nitrogen vacancy (V_N) in the vicinity of the Si2N2O/Si(001) interface (0.4 Å into the Si from interface 2, at a site bonded to 3 Si, Fermi level at the VBM of Si, against N2 molecules) was studied in HISS (remark: one site in one model; the carrier is trapped on other atoms nearby; not checked against measurements), where its formation energy (q = +2) equals 1.48 eV.